At the r2SCAN level, CrIr$_{3}$ [Pm$\bar{3}$m] (+1% uniaxial strain along [111]) shows a net magnetization of 0.34 μ_B/atom. According to HLE17, MgZn$_{3}$Se$_{4}$ [Amm2] has a conduction-band effective mass of 0.20 m_0. At the PBEsol level, Cs$_{2}$Ag$_{2}$TiSe$_{4}$ [C222] shows a harmonic average of the effective mass of holes over crystal directions of 0.728 m_0, a modulus of rigidity (Hill average) of 14.44 GPa, an aggregate Young's modulus Y (VRH) of 36.42 GPa, a ν (Hill average) of 0.261 and a polycrystalline P-wave velocity of 2.899 km s⁻¹. According to rVV10, orthorhombic tin selenide [Pnma] (+1.6% uniaxial strain along [100]) (remark: without LO-TO splitting) has a top zone-centre optical mode of 170 1/cm. At the HSE06 level, PdNiGe [P4/nmm] (-1% uniaxial strain along [001]) shows a mean density of states in a window of roughly ±0.2 eV centred on E$_{F}$ of 0.130 states/eV per atom, an E$_{strain}$ of 0.919 meV per atom and a stress along the uniaxial loading direction (positive for tension) of -2.258 GPa. At the PBEsol level, Pb$_{2}$Cd$_{2}$S$_{3}$Te [Cm] (+1.6% uniaxial strain along [010]) shows an average volume per atom of 24.7 Å³/atom. According to PBEsol, ScInTe$_{2}$ [R$\bar{3}$m] has an average volume per atom of 29.0 Å³/atom. According to MACE-MPA-0 (machine-learned potential), CsRbPb$_{2}$I$_{6}$ [Pmn2$_{1}$] has a bulk modulus B of 10 GPa.